When the (100) surface of Ruddlesden-Popper Ba2ZrO4 (I4/mmm) is calculated with the study of adsorption in HSE06 (starting from r2SCAN's structures), the F adsorption energy (HSE06) is 0.34 eV.